DFT results

At the PBEsol level, monoclinic Y$_6$ZnSiN$_8$ in Pm, #6 shows a volume per atom of 15.5 Å^3/atom.